First-principles data

According to PBEsol on r²SCAN+rVV10 geometries, a free film of brookite (Pbca) TiO2 (with water at a chemical potential of -1.5 eV from a free molecule's energy at 0 K, from bulk and surface energies alone) (remark: the same calculation in r2SCAN+rVV10 missed its lab check; probably wrong, as the bulk phases come out in the wrong order) has a thickness above which it is more stable than the rutile (P42/mnm) phase (at that phase's density) of 2.3 nm.